DFT results

At the spin-polarised G0W0 from HSE06 (with r2SCAN+U's spin-orbit coupling added) level, CrNaRb2F6 in #225 shows a conduction-band-edge exchange splitting ΔEex (G₀W₀/HSE06 + SOC) of 0.71 eV, a QP band gap Eg (G0W0/HSE06, with SOC) of 8.57 eV and an energy of the lowest unoccupied d state above the CBM (G0W0 on HSE06, with SOC) of 0.00 eV. According to spin-polarised G0W0 from HSE06 (with PBEsol+U's spin-orbit coupling added), Fe4K2O7 in #162 has a conduction-band-edge exchange splitting ΔEex (G₀W₀/HSE06 + SOC) of 0.00 eV, a QP band gap Eg (G0W0/HSE06, with SOC) of 4.07 eV and an energy of the lowest unoccupied d state above the CBM (G0W0 on HSE06, with SOC) of 0.00 eV. At the spin-polarised G0W0 from HSE06 (with PBEsol+U's spin-orbit coupling added) level, Ba3Mn2O8 in R-3m shows a conduction-band-edge exchange splitting ΔEex (G₀W₀/HSE06 + SOC) of 0.00 eV, a QP band gap Eg (G0W0/HSE06, with SOC) of 4.15 eV and an energy of the lowest unoccupied d state above the CBM (G0W0 on HSE06, with SOC) of 0.00 eV.